DFT results

Q: What does r2SCAN give for a neutral O vacancy in Cu3Ta7O19 (P63/m) (site 4e at 0 0 0.16, O-rich)?
A: The unrelaxed formation energy is 5.61 eV and the change of net moment is 0.0 μB.

Task: estimate the r2SCAN result for the N–P exchange defect in Be2PN3 (Cmc21) (charge: 0).
Answer: energy to exchange two nearby atoms 9.86 eV